Compound; Space group; Method; EOM-CCSD average energy of the F-centre absorption band [eV]; EOM-CCSD energy of the lowest component of the F-centre absorption band [eV]; F-center band splitting (EOM-CCSD) [eV]
Cs2CaF4; I4/mmm; EOM-CCSD; 3.02; 2.85; 0.53
frankdicksonite (BaF2); -; EOM-CCSD; 2.62; 2.62; 0.00
Rb4CaCl6; R-3c; EOM-CCSD; 2.84; 2.68; 0.38